Calculations on BiP (P21/m) (at 0.5 GPa) with hybrid DFT (HSE06) (remark: doubtful: it includes the strain energy of another functional's geometry) yield an enthalpy relative to the C2/m phase of 40.95 meV/atom.